Calculated properties

formula; method; remark; log10(k∞,max/s⁻¹) at 200 °C; log10(k∞,max/s⁻¹) at 300 °C; log10(k∞,max/s⁻¹) at 400 °C
the gas-phase reaction [Sr(OEt)2]2 → 2 Sr(OEt)2; a collision-limit estimate on CCSD(T)//PBE0-D3(BJ); not checked against measurements; -9.3; -4.2; -0.6